Computed values

Compound & Case & Theory & Remark & ⟨σ_ion v⟩ for Maxwellian electrons at kT_e = 2 eV [m³/s] & ⟨σ_ion v⟩ for Maxwellian electrons at kT_e = 3 eV [m³/s] & ⟨σ_ion v⟩ for Maxwellian electrons at kT_e = 5 eV [m³/s] & ⟨σ_ion v⟩ for Maxwellian electrons at kT_e = 10 eV [m³/s] \\
\hline
gaseous IrCl(CO)3 & name: tricarbonylchloroiridium & binary-encounter-Bethe (BEB) theory on Hartree-Fock orbitals with an ωB97M-V threshold & not checked against measurements; Hartree-Fock's electronic state may differ from DFT's & 3.8e-16 & 3e-15 & 1.9e-14 & 1e-13 \\
gaseous PH(SiH3) & name: hydrido(silyl)phosphorus & binary-encounter-Bethe (BEB) theory on Hartree-Fock orbitals with an ωB97M-V threshold & not checked against measurements & 3.8e-16 & 2.8e-15 & 1.6e-14 & 7.4e-14 \\
gaseous SnCl2(thf) & name: dichloro(tetrahydrofuran)tin & binary-encounter-Bethe (BEB) theory on Hartree-Fock orbitals with an ωB97M-V threshold & not checked against measurements & 5.4e-16 & 4.3e-15 & 2.8e-14 & 1.5e-13 \\
gaseous WH2Cl & name: chlorodihydridotungsten & binary-encounter-Bethe (BEB) theory on Hartree-Fock orbitals with an ωB97M-V threshold & not checked against measurements; Hartree-Fock's electronic state may differ from DFT's & 2.8e-16 & 2.2e-15 & 1.4e-14 & 7e-14 \\
gaseous LaMe2(OH) & name: hydroxodimethyllanthanum & binary-encounter-Bethe (BEB) theory on Hartree-Fock orbitals with an ωB97M-V threshold & not checked against measurements; Hartree-Fock's electronic state may differ from DFT's & 8.2e-16 & 5e-15 & 2.6e-14 & 1.1e-13 \\
gaseous MoO2FCl & name: chlorofluorodioxomolybdenum & binary-encounter-Bethe (BEB) theory on Hartree-Fock orbitals with an ωB97M-V threshold & not checked against measurements; Hartree-Fock's electronic state may differ from DFT's & 5.4e-17 & 7.1e-16 & 6.7e-15 & 4.7e-14 \\
gaseous PhCF3 & name: trifluoromethylbenzene & binary-encounter-Bethe (BEB) theory on Hartree-Fock orbitals with an ωB97M-V threshold & not checked against measurements & 3e-16 & 2.3e-15 & 1.5e-14 & 8.7e-14 \\
gaseous YCl2(SH) & name: dichloro(sulfanyl)yttrium & binary-encounter-Bethe (BEB) theory on Hartree-Fock orbitals with an ωB97M-V threshold & not checked against measurements; Hartree-Fock's electronic state may differ from DFT's & 3.5e-16 & 3.1e-15 & 2.1e-14 & 1.1e-13 \\
gaseous Ru(CO)4(NMe3) & name: tetracarbonyl(trimethylamine)ruthenium & binary-encounter-Bethe (BEB) theory on Hartree-Fock orbitals with an ωB97M-V threshold & not checked against measurements; Hartree-Fock's electronic state may differ from DFT's & 1e-15 & 5.7e-15 & 3.1e-14 & 1.6e-13 \\
gaseous SeBr & name: selenium monobromide & binary-encounter-Bethe (BEB) theory on Hartree-Fock orbitals with an ωB97M-V threshold & not checked against measurements & 3.4e-16 & 2.5e-15 & 1.5e-14 & 6.8e-14 \\
gaseous SiH(vinyl) & name: hydrido(vinyl)silicon & binary-encounter-Bethe (BEB) theory on Hartree-Fock orbitals with an ωB97M-V threshold & not checked against measurements & 5.5e-16 & 3.5e-15 & 1.8e-14 & 7.7e-14 \\
gaseous HfH3Cl & name: chlorotrihydridohafnium & binary-encounter-Bethe (BEB) theory on Hartree-Fock orbitals with an ωB97M-V threshold & not checked against measurements; Hartree-Fock's electronic state may differ from DFT's & 2e-16 & 1.9e-15 & 1.3e-14 & 6.8e-14 \\
gaseous XeF & name: xenon monofluoride & binary-encounter-Bethe (BEB) theory on Hartree-Fock orbitals with an ωB97M-V threshold & not checked against measurements; its ionization threshold is unsure & 9.2e-17 & 9.6e-16 & 7.2e-15 & 3.9e-14 \\
gaseous MoCpH2 & name: (cyclopentadienyl)dihydridomolybdenum & binary-encounter-Bethe (BEB) theory on Hartree-Fock orbitals with an ωB97M-V threshold & not checked against measurements; Hartree-Fock's electronic state may differ from DFT's & 7.2e-16 & 4.8e-15 & 2.7e-14 & 1.2e-13 \\
gaseous Ta(NtBu)H & name: (tert-butylimido)hydridotantalum & binary-encounter-Bethe (BEB) theory on Hartree-Fock orbitals with an ωB97M-V threshold & not checked against measurements; Hartree-Fock's electronic state may differ from DFT's; a ground state's spin is unsure; spin-contaminated; lacks the spin-orbit correction & 1.6e-15 & 8e-15 & 3.7e-14 & 1.5e-13 \\
gaseous SnHF2 & name: difluorohydridotin & binary-encounter-Bethe (BEB) theory on Hartree-Fock orbitals with an ωB97M-V threshold & not checked against measurements & 8.4e-17 & 7.1e-16 & 5.1e-15 & 3.1e-14 \\
gaseous CuF & name: copper monofluoride & binary-encounter-Bethe (BEB) theory on Hartree-Fock orbitals with an ωB97M-V threshold & not checked against measurements; its ionization threshold is unsure; Hartree-Fock's electronic state may differ from DFT's & 4.8e-17 & 4.8e-16 & 3.7e-15 & 2.2e-14 \\
gaseous GeH2(NH2) & name: amidodihydridogermanium & binary-encounter-Bethe (BEB) theory on Hartree-Fock orbitals with an ωB97M-V threshold & not checked against measurements & 4.2e-16 & 2.5e-15 & 1.3e-14 & 5.6e-14 \\
gaseous Ru(C4H6) & name: (butadiene)ruthenium & binary-encounter-Bethe (BEB) theory on Hartree-Fock orbitals with an ωB97M-V threshold & not checked against measurements; Hartree-Fock's electronic state may differ from DFT's & 1.6e-15 & 8e-15 & 3.6e-14 & 1.5e-13 \\
gaseous RhMe2 & name: dimethylrhodium & binary-encounter-Bethe (BEB) theory on Hartree-Fock orbitals with an ωB97M-V threshold & not checked against measurements; Hartree-Fock's electronic state may differ from DFT's & 4.5e-16 & 3.2e-15 & 1.9e-14 & 9e-14 \\
gaseous C5F12 & name: perfluoropentane & binary-encounter-Bethe (BEB) theory on Hartree-Fock orbitals with an ωB97M-V threshold & not checked against measurements; its ionization threshold is unsure & 1.8e-17 & 3.2e-16 & 4.7e-15 & 4.9e-14 \\
gaseous SnMe2I & name: iododimethyltin & binary-encounter-Bethe (BEB) theory on Hartree-Fock orbitals with an ωB97M-V threshold & not checked against measurements & 9.5e-16 & 5.9e-15 & 3.1e-14 & 1.3e-13 \\
gaseous SiFCl2 & name: dichlorofluorosilyl radical & binary-encounter-Bethe (BEB) theory on Hartree-Fock orbitals with an ωB97M-V threshold & not checked against measurements & 1.6e-16 & 1.4e-15 & 1e-14 & 5.9e-14 \\
gaseous BF & name: boron monofluoride & binary-encounter-Bethe (BEB) theory on Hartree-Fock orbitals with an ωB97M-V threshold & not checked against measurements & 5.8e-17 & 5e-16 & 3.3e-15 & 1.7e-14 \\
gaseous Fe(O2CH)2 & name: bis(formato)iron & binary-encounter-Bethe (BEB) theory on Hartree-Fock orbitals with an ωB97M-V threshold & not checked against measurements; Hartree-Fock's electronic state may differ from DFT's & 8.4e-17 & 9.3e-16 & 8e-15 & 5.4e-14 \\
gaseous Si(O)Me2 & name: dimethyloxosilicon & binary-encounter-Bethe (BEB) theory on Hartree-Fock orbitals with an ωB97M-V threshold & not checked against measurements & 1.7e-16 & 1.5e-15 & 1.1e-14 & 6.3e-14 \\
gaseous HfI(NMe2) & name: (dimethylamido)iodohafnium & binary-encounter-Bethe (BEB) theory on Hartree-Fock orbitals with an ωB97M-V threshold & not checked against measurements; Hartree-Fock's electronic state may differ from DFT's & 1.6e-15 & 8.5e-15 & 3.9e-14 & 1.6e-13 \\
gaseous RuF(CO)3 & name: tricarbonylfluororuthenium & binary-encounter-Bethe (BEB) theory on Hartree-Fock orbitals with an ωB97M-V threshold & not checked against measurements; Hartree-Fock's electronic state may differ from DFT's & 1.6e-16 & 1.4e-15 & 1.1e-14 & 6.7e-14 \\
gaseous ZnH(CF3) & name: hydrido(trifluoromethyl)zinc & binary-encounter-Bethe (BEB) theory on Hartree-Fock orbitals with an ωB97M-V threshold & not checked against measurements & 6.2e-17 & 6.2e-16 & 5e-15 & 3.3e-14 \\
gaseous Ge(SMe)4 & name: tetrakis(methanethiolato)germane & binary-encounter-Bethe (BEB) theory on Hartree-Fock orbitals with an ωB97M-V threshold & not checked against measurements & 1.1e-15 & 7.8e-15 & 4.6e-14 & 2.2e-13 \\
gaseous SiMe2(OSiH3) & name: dimethyl(siloxo)silicon & binary-encounter-Bethe (BEB) theory on Hartree-Fock orbitals with an ωB97M-V threshold & not checked against measurements & 5.9e-16 & 3.5e-15 & 2e-14 & 1e-13 \\
gaseous Al(allyl)2 & name: bis(allyl)aluminium & binary-encounter-Bethe (BEB) theory on Hartree-Fock orbitals with an ωB97M-V threshold & not checked against measurements & 1.4e-15 & 7.3e-15 & 3.4e-14 & 1.5e-13 \\